hydroxylated (-111) surface of monoclinic HfO2 with terminal and bridging OH coverages of 2.3 and 2.3 nm⁻², respectively, Mo(CO)6 adsorbed, lateral cell area: 1.31 nm² by transition-state theory on r2SCAN+rVV10 (remark: not checked against measurements) → Arrhenius activation energy of molecular desorption at 250 °C 0.83 eV, base-10 logarithm of the Arrhenius A factor for non-dissociative desorption in s⁻¹ at 250 °C 17.6, log10 of the molecular desorption rate constant in s⁻¹ at 150 °C 7.7, log10 of the molecular desorption rate constant in s⁻¹ at 250 °C 9.6, log10 of the molecular desorption rate constant in s⁻¹ at 350 °C 10.9, log10 of the molecular desorption rate constant in s⁻¹ at 450 °C 11.8
bare (110) face of tungsten, tris(acetylacetonato)ruthenium adsorbed, lateral cell area: 1.48 nm² by transition-state theory on r2SCAN+rVV10 (remark: crowded by its periodic images; the adsorbed molecule has a nearly broken bond) → Arrhenius activation energy of molecular desorption at 250 °C 8.11 eV, base-10 logarithm of the Arrhenius A factor for non-dissociative desorption in s⁻¹ at 250 °C 25.0, log10 of the molecular desorption rate constant in s⁻¹ at 150 °C -71.6, log10 of the molecular desorption rate constant in s⁻¹ at 250 °C -53.1, log10 of the molecular desorption rate constant in s⁻¹ at 350 °C -40.6, log10 of the molecular desorption rate constant in s⁻¹ at 450 °C -31.6
SiOCH, modeled as methylated amorphous SiO2 with 2.8 Si-CH3 and 1.4 OH per nm², bis(N,N'-diisopropylacetamidinato)manganese adsorbed, lateral cell area: 1.45 nm² by transition-state theory on optB88-vdW//r2SCAN+rVV10 (remark: not checked against measurements; one patch of a glass that a learned potential made; the slab may have a lower form) → Arrhenius activation energy of molecular desorption at 250 °C 1.36 eV, log10 of the molecular desorption rate constant in s⁻¹ at 150 °C 3.8, log10 of the molecular desorption rate constant in s⁻¹ at 250 °C 7.0, log10 of the molecular desorption rate constant in s⁻¹ at 350 °C 9.1, log10 of the molecular desorption rate constant in s⁻¹ at 450 °C 10.5
bare (0001) face of ruthenium, tetrakis(dimethylamido)hafnium adsorbed on a full inhibitor layer of pentanenitrile (bound by BuCN → C5H8N* + ½ H2; 2.5 per nm²), lateral cell area: 1.57 nm² by transition-state theory on optB88-vdW//r2SCAN+rVV10 (remark: not checked against measurements; with estimated vibrations) → Arrhenius activation energy of molecular desorption at 250 °C 0.89 eV, log10 of the molecular desorption rate constant in s⁻¹ at 150 °C 8.5, log10 of the molecular desorption rate constant in s⁻¹ at 250 °C 10.6, log10 of the molecular desorption rate constant in s⁻¹ at 350 °C 11.9
TiN(100) (clean surface), hydridodimethylaluminium adsorbed on a full inhibitor layer of butanethiol (bound by BuSH → C4H9S* + ½ H2; 5.6 per nm²), less one molecule per cell,, lateral cell area: 1.78 nm² by transition-state theory on optB88-vdW//r2SCAN+rVV10 (remark: not checked against measurements; the reference layer relaxed to a lower form; with estimated vibrations) → Arrhenius activation energy of molecular desorption at 250 °C 1.11 eV, log10 of the molecular desorption rate constant in s⁻¹ at 150 °C 6.6, log10 of the molecular desorption rate constant in s⁻¹ at 250 °C 9.2, log10 of the molecular desorption rate constant in s⁻¹ at 350 °C 10.9